Simulation summary

1. O vacancy with added H near the interface of orthorhombic Hf0.5Zr0.5O2(100) on amorphous SiO2, depth into orthorhombic Hf0.5Zr0.5O2 from interface 1: 0.3 Å: TASK (remark: one site in one model; a metastable level in HSE06; includes a wider rearrangement of the stack; the same calculation in HSE06 missed its lab check) transition level above valence band of orthorhombic Hf0.5Zr0.5O2 (0/-1) 3.13 eV